Substitutional boron on the beryllium site (B_{Be}) in wurtzite BeO (charge -1, atom: B with 3 O at 1.53 to 1.56 Å and 2 Be at 1.84 to 1.85 Å, part of the defect) was studied in r2SCAN, where its Bader charge of B (ground state) equals 0.85 e.
A pair made of substitutional magnesium on the boron site and a nitrogen monovacancy (Mg_{B}–V_{N}) in cubic BN (charge 0, atom: B with 3 N at 1.50 to 1.53 Å, 1.7 Å from the defect) was studied in r2SCAN (remark: the vacancy's electrons may be shared out unevenly), where its Bader charge of B (ground state) equals 1.73 e and its change in the Bader charge of B (from the perfect crystal) equals -0.46 e.